AgGaTeSe (Cc, No. 9), evaluated at temperature T = 300 K by r2SCAN+rVV10 -> frequency ω at which the normalized cumulative κ_L reaches 50% 29 1/cm, frequency ω at which the normalized cumulative κ_L reaches 90% 85 1/cm
Co5AlO8 (R-3m, No. 166), evaluated at temperature T = 600 K by r2SCAN+U -> frequency ω at which the normalized cumulative κ_L reaches 50% 102 1/cm, frequency ω at which the normalized cumulative κ_L reaches 90% 279 1/cm
HfV2O6 (C2/m, No. 12), evaluated at temperature T = 300 K by r2SCAN+U -> frequency ω at which the normalized cumulative κ_L reaches 50% 58 1/cm, frequency ω at which the normalized cumulative κ_L reaches 90% 317 1/cm
Au3SnP7 (P21/m, No. 11), evaluated at temperature T = 300 K by r²SCAN -> frequency ω at which the normalized cumulative κ_L reaches 50% 32 1/cm, frequency ω at which the normalized cumulative κ_L reaches 90% 186 1/cm
SrAg2SnSeS3 (P1, No. 1), evaluated at temperature T = 300 K by r2SCAN+rVV10 -> frequency ω at which the normalized cumulative κ_L reaches 50% 27 1/cm, frequency ω at which the normalized cumulative κ_L reaches 90% 97 1/cm
La2CuN2F2 (I4/mmm, No. 139), evaluated at temperature T = 600 K by r²SCAN -> frequency ω at which the normalized cumulative κ_L reaches 50% 73 1/cm, frequency ω at which the normalized cumulative κ_L reaches 90% 248 1/cm
LiUNbO6 (P21/c, No. 14), evaluated at temperature T = 300 K by r²SCAN -> frequency ω at which the normalized cumulative κ_L reaches 50% 57 1/cm, frequency ω at which the normalized cumulative κ_L reaches 90% 271 1/cm
HoAsSe (Pnma, No. 62), evaluated at temperature T = 300 K by r²SCAN -> frequency ω at which the normalized cumulative κ_L reaches 50% 78 1/cm, frequency ω at which the normalized cumulative κ_L reaches 90% 142 1/cm
BaGeAs2 (I-42d, No. 122), evaluated at temperature T = 300 K by r2SCAN+rVV10 -> frequency ω at which the normalized cumulative κ_L reaches 50% 36 1/cm, frequency ω at which the normalized cumulative κ_L reaches 90% 123 1/cm
CuAlSeS (Cc, No. 9), evaluated at temperature T = 300 K by r²SCAN -> frequency ω at which the normalized cumulative κ_L reaches 50% 35 1/cm, frequency ω at which the normalized cumulative κ_L reaches 90% 64 1/cm
Cs2Ba2US6 (C2/m, No. 12), evaluated at temperature T = 300 K by r2SCAN+rVV10 -> frequency ω at which the normalized cumulative κ_L reaches 50% 33 1/cm, frequency ω at which the normalized cumulative κ_L reaches 90% 105 1/cm
TiCoBi (F-43m, No. 216), evaluated at temperature T = 600 K by r²SCAN -> frequency ω at which the normalized cumulative κ_L reaches 50% 71 1/cm, frequency ω at which the normalized cumulative κ_L reaches 90% 114 1/cm
MgZn2(AsO4)2 (P21/c, No. 14), evaluated at temperature T = 600 K by r²SCAN -> frequency ω at which the normalized cumulative κ_L reaches 50% 50 1/cm, frequency ω at which the normalized cumulative κ_L reaches 90% 268 1/cm
La2GeS5 (P21/c, No. 14), evaluated at temperature T = 300 K by r²SCAN -> frequency ω at which the normalized cumulative κ_L reaches 50% 35 1/cm, frequency ω at which the normalized cumulative κ_L reaches 90% 85 1/cm
Al(TeO3)F (P21/c, No. 14), evaluated at temperature T = 300 K by r²SCAN -> frequency ω at which the normalized cumulative κ_L reaches 50% 64 1/cm, frequency ω at which the normalized cumulative κ_L reaches 90% 224 1/cm
NaNd2OsO6 (P21/c, No. 14), evaluated at temperature T = 300 K by r²SCAN -> frequency ω at which the normalized cumulative κ_L reaches 50% 48 1/cm, frequency ω at which the normalized cumulative κ_L reaches 90% 130 1/cm